Within DFT-HSE06, tetragonal Sr2TiRuO6 (space group I4/m, No. 87) is found to have a maximum spin magnetic moment on a single atom of 1.488 μ_B.

La2MgIn9 (space group P-3m1) (+3% biaxial strain in the (0001) plane) was studied in DFT-r2SCAN, where its mean atomic volume equals 27.4 Å^3/atom.